DFT results

Q: What does DFT (PBEsol) give for Au2CuAg5 (I4/mmm)?
A: The volume is 16.1 Å³/atom.

Q: What does hybrid DFT (HSE06) give for the (001) surface of Ti2Hf2N3 (C2/m) (5.1 Å slab) (remark: doubtful: it includes the strain energy of another functional's geometry)?
A: The surface energy is 2.24 J/m2.

Task: estimate the DFT (r2SCAN) result for a neutral oxygen vacancy defect (next to 3 Zr) in PbZrO3 (lead zirconium oxide) (P21/c) (40-atom cell, chemical potentials of the pure elements).
Answer: formation energy 6.46 eV

Q: What does hybrid DFT (HSE06) give for a germanium substitutional on gallium in Ga2MoTi2 (P4/mbm) (1 of 12 replaced)?
A: The density of states within about 0.4 eV of the Fermi level is 0.443 states/eV per atom.

Q: What does rev-vdW-DF2 give for a sheet of MoSTe (Pmmn) (2 layers)?
A: The electron affinity is 4.21 eV.

Task: estimate the vdW-DF-cx result for the (101) surface of CuIr4 (I4/m) (6.4 Å slab) (remark: doubtful: it includes the strain energy of another functional's geometry).
Answer: surface energy 3.75 J/m2

Q: What does hybrid DFT (HSE06) give for La substituting for Sc in Mg2ScZn (I4/mmm) (1 in 10)?
A: The substitution energy is 0.02 eV.

Task: estimate the r2SCAN+D3(BJ)-ATM result for a sulfur substitutional on oxygen (site 2 of 8) in VTi2HfO8 (Cm) (1 of 32 replaced).
Answer: net spin moment of the cell 4 μB and largest spin moment on one atom 0.807 μB